| Compound | Symmetry | Theory | Result |
|---|---|---|---|
| Cd₃MgS₂Te₂ | Fmm2 | DFT (LDA) | electron effective mass m* 0.10 m_e |
| Mo₃TiS₂Se₆ | P3m1 | sX-LDA | calculated E_gap 0.0 eV |
| Pb₃Nb₂TiMg₆ | C2/m | DFT-PBEsol | density of electronic states g(E) within roughly 0.4 eV on either side of the Fermi level 0.699 states/eV per atom; arithmetic mean of the Voigt and Reuss shear moduli 44.94 GPa; Hill-averaged Young's modulus 112.5 GPa; highest Γ-point phonon frequency of the simulation cell 294.7 cm^-1; mixing enthalpy with respect to P4/mmm Mg₂TiPb and P4/mmm Mg₂NbPb -2.619 meV atom⁻¹; ν_H 0.252 |
| SrCaAl2Si2O8F2 | C2 | r²SCAN+D3(BJ)-ATM | electron effective mass m* 0.46 m_e |